{"compound": "monoclinic LaCu3O2(CO3)", "space_group": "C2/m", "method": "r2SCAN+rVV10", "mean atomic volume [A^3/atom]": 13.3}
{"compound": "monoclinic CaCO3", "space_group": "P2_1", "method": "r²SCAN", "formation enthalpy [eV atom⁻¹]": -2.41, "experiment": "CaCO3 (marble (calcite), R-3c): formation enthalpy -1207 kJ/mol (298 K)"}